Computed values

According to LAK on r2SCAN geometries, an O atom (bonded to 1 Ga and 2 Zn at 1.80 to 1.93 Å) in amorphous phase of In-Ga-Zn-O with 1:1:2 cation stoichiometry (defect-free, melt-quenched sample 4) (remark: such values missed their lab check; a learned potential made the glass) has a quadrupole coupling C_Q of ¹⁷O of 4.31 MHz.
According to r2SCAN with semicore states, an O atom (bonded to 2 In, 1 Ga and 1 Zn at 1.88 to 2.33 Å) in amorphous In-Ga-Zn oxide (In:Ga:Zn = 4:1:1) (defect-free, quenched sample 1) (remark: such values missed their lab check; a learned potential made the glass) has a quadrupole coupling C_Q of ¹⁷O of 3.87 MHz.
At the HSE06 on r2SCAN geometries level, an O atom (bonded to 4 In; to 4 In and 1 Zn without the defect; 3.54 Å from the defect) at interstitial H (charge -1; as a hydroxyl; nearest metals Ga at 2.3 Å, Ga at 2.5 Å, In at 2.7 Å, In at 2.9 Å and Ga at 2.9 Å) in amorphous InGaZnO4 (cooled at 3 K/ps) (remark: such values missed their lab check; a learned potential made the glass; it may ionize in a larger cell; metals trap two of the electrons, and in HSE06 such forms are almost never as stable as charge +1; includes a lasting rearrangement of the glass) shows a quadrupole coupling C_Q of ¹⁷O of -1.34 MHz.
According to LAK on r2SCAN geometries, an O atom (bonded to 3 In; 3.45 Å from the defect) at an O vacancy (charge 0; the missing O was bonded to 4 In; nearest metals In at 1.9 Å, In at 2.0 Å, In at 2.6 Å, In at 2.6 Å and In at 3.6 Å) in amorphous phase of In-Ga-Zn-O with 3:1:1 cation stoichiometry (remark: such values missed their lab check; a learned potential made the glass) has a quadrupole coupling C_Q of ¹⁷O of 4.20 MHz.
At the DFT (r2SCAN) level, an O atom (bonded to 2 In and 1 Ga; 3.22 Å from the defect) at an O vacancy (charge 0; the missing O was bonded to 1 In and 3 Zn; nearest metals Zn at 1.5 Å, Zn at 1.6 Å, In at 2.0 Å, Zn at 3.1 Å and Ga at 3.6 Å) in amorphous phase of In-Ga-Zn-O with 2:1:2 cation stoichiometry (remark: such values missed their lab check; a learned potential made the glass) shows a quadrupole coupling C_Q of ¹⁷O of 4.17 MHz and a field-gradient asymmetry η of 0.26.
At the HSE06 on r2SCAN geometries level, an O atom (bonded to 3 In and 1 Zn; 2.72 Å from the defect) at an O vacancy (charge 0; the missing O was bonded to 2 In, 1 Ga and 1 Zn; nearest metals In at 1.6 Å, In at 2.0 Å, Zn at 2.5 Å, Ga at 2.8 Å and Zn at 3.6 Å) in amorphous In-Ga-Zn oxide (In:Ga:Zn = 5:1:3) (remark: such values missed their lab check; a learned potential made the glass) shows a quadrupole coupling C_Q of ¹⁷O of -2.36 MHz.
According to DFT (r2SCAN), an O atom (bonded to 1 In and 2 Ga; to 2 In and 2 Ga without the defect; 2.57 Å from the defect) at an O vacancy holding two H (charge +2; as one H on metal and a hydroxyl; the missing O was bonded to 2 Ga and 1 Zn; nearest metals Ga at 1.8 Å, Ga at 1.9 Å, Zn at 2.1 Å, Ga at 2.5 Å and Ga at 3.7 Å) in amorphous phase of In-Ga-Zn-O with 2:1:1 cation stoichiometry (remark: such values missed their lab check; a learned potential made the glass) has a quadrupole coupling C_Q of ¹⁷O of 4.29 MHz and a field-gradient asymmetry η of 0.49.
According to DFT (r2SCAN), an O atom (bonded to 3 In; to 4 In without the defect; 3.33 Å from the defect) at an O vacancy holding one H (charge -1; as H on metal; the missing O was bonded to 3 In; nearest metals In at 2.1 Å, In at 2.2 Å, In at 2.3 Å, In at 2.6 Å and In at 3.6 Å) in amorphous phase of In-Ga-Zn-O with 10:1:1 cation stoichiometry (remark: such values missed their lab check; a learned potential made the glass; it may ionize in a larger cell; metals trap two of the electrons, and in HSE06 such forms are almost never as stable as charge +1) has a quadrupole coupling C_Q of ¹⁷O of 3.47 MHz and a field-gradient asymmetry η of 0.63.